Calculated properties

Calculations on Hg2Mg4S3Se3 (space group No. 156) with PBEsol yield an atomic volume of 25.2 Å³/atom.